Calculated properties

DFT (r2SCAN) run on TiTaRu4Al2 in R-3m, (11-20) surface, 8.6 Å film finished: work function = 4.6 eV
DFT-LDA run on TlPb in R3̄m, (112̄0) face, 6.9 Å film finished: work function = 4.1 eV
optB86b-vdW run on HfSnSe4 in C2/m, sheet, 2 layers finished: work function = 6.0 eV
DFT (PBEsol) run on TiB in Pnma, (001) face, 9.1 Å film finished: work function = 3.7 eV
DFT (PBEsol) run on W2MoGe2Si4 in Fmm2, (100) surface, 4.6 Å film finished: work function = 4.7 eV
rVV10 run on B1 ZrC, (001) face, 18.7 Å film finished: work function = 4.2 eV [experiment: ZrC (Fm-3m): work function 3.8 eV]
DFT (r2SCAN) run on NbPS in Immm, (001) face, 18.0 Å film finished: work function = 5.3 eV
revPBE run on BeGeAs₂ in R3m, (112̄0) face, 5.7 Å film finished: work function = 5.1 eV
DFT (PBEsol) run on NbSe₂, two-dimensional (2D) nanosheet, under +2.4% of biaxial strain in its plane finished: work function = 5.7 eV
DFT (PBE) run on S in Cmmm, (001) face, 7.7 Å film finished: work function = 4.7 eV [experiment: S (Fddd): work function 5.4 eV]
DFT (PBE) run on CoNiSi₂As₂ in R3m, (112̄0) face, 6.1 Å film finished: work function = 4.8 eV
MS2 run on Ba in Fm-3m, (111) surface, 10.7 Å film finished: work function = 2.4 eV [experiment: Ba (Im-3m): work function 2.52 eV (thermionic)]
hybrid DFT (HSE06) run on Sb, (0001) film, about 11 Å thick, with As for the outermost Sb (remark: doubtful: this k-mesh is coarse for a metal) finished: work function = 5.1 eV
DFT (PBE) run on omega-phase Ti, (101̄0) face, 5.1 Å film finished: work function = 3.6 eV [experiment: Ti (P63/mmc): work function 4.14 eV (contact potential)]
DFT (PBEsol) run on TiSi in Cmmm, (100) surface, 10.8 Å film finished: work function = 3.9 eV
DFT (PBEsol) run on L11 NiCu, (112̄0) face, 3.7 Å film finished: work function = 4.5 eV
PBE+D3 run on ordered Sb₂S₁.₅Te₁.₅ in Cm, two-dimensional (2D) nanosheet, 3 layers (remark: doubtful) finished: work function = 5.8 eV
PW91 run on fcc Co, (111) face, 6.0 Å film finished: work function = 5.1 eV [experiment: Co (fcc, Fm-3m): work function 5 eV]
DFT (PBEsol) run on rock-salt NiO, (001) face, 12.3 Å film (remark: doubtful) finished: work function = 4.6 eV [experiment: NiO (NaCl type, Fm-3m): work function 5.55 eV]
DFT (PBE) run on HfZrCu in I4mm, (100) face, 6.3 Å film finished: work function = 3.2 eV
DFT-LDA run on ZrCoH₃ in Cmcm, (100) face, 5.3 Å film (remark: doubtful) finished: work function = 3.8 eV
DFT (PBE) run on AlCu in Pmmn, (001) surface, 5.2 Å film finished: work function = 3.8 eV
DFT (PBEsol) run on Hf₂ZrSe₆, Ta replacing Hf in a sheet, 25% Ta finished: work function = 5.2 eV
DFT-LDA run on Ni₃Sn₂Bi₂ in C2/m, (001) face, 5.2 Å film finished: work function = 4.3 eV
DFT (PBEsol) run on ordered Ba₀.₇₅Sr₀.₂₅ in Fm3̄m, (110) face, 3.4 Å film finished: work function = 2.4 eV
hybrid DFT (HSE06) run on GeBiSbTe₄ in R3m, two-dimensional (2D) nanosheet, 2 layers (remark: doubtful: the step to a band edge, which was taken from another method's bands, may not hold here) finished: work function = 5.5 eV
DFT (PBEsol) run on CoPt, (112̄0)-cut slab, about 8 Å thick ({110} on the underlying cubic axes), with Ir for the outermost Co finished: work function = 5.3 eV
DFT (r2SCAN) run on CaB6 in Pm-3m, (110) surface, 11.7 Å film finished: work function = 5.2 eV [experiment: CaB6 (Pm-3m): work function 2.86 eV (thermionic emitter)]
AM05 run on ZrVSi in P4/nmm, (100) face, 11.1 Å film finished: work function = 3.9 eV
DFT (PBE) run on PdNiGe in P4/nmm, (100) face, 5.5 Å film finished: work function = 4.6 eV
DFT (PBEsol) run on AuCu3-type LaPd₃, (111) face, 4.8 Å film finished: work function = 3.4 eV
WC run on NbGa3 in I4/mmm, (100) surface, 3.8 Å film finished: work function = 3.8 eV